{"compound": "cobalt nickel rhodium selenide CoNiRhSe4", "space_group": "Cm, no. 8", "method": "PET-OMat-S (machine-learned potential)", "volume [Å³ per atom]": 17.2}
{"compound": "CuNCO", "space_group": "P21/m, no. 11", "system": "-1.5% (001) biaxial strain", "method": "HSE06+D3", "volume [Å³ per atom]": 14.3}